Calculated properties

Sr2CrVO6 (#225), neutral B interstitial, calculated in a cell of 40 atoms / PBE (remark: doubtful: the moment doesn't fit the electron count, so bands are partly filled on this k-mesh) / total spin magnetic moment of the cell 10.86 μB / largest atomic spin magnetic moment 2.594 μB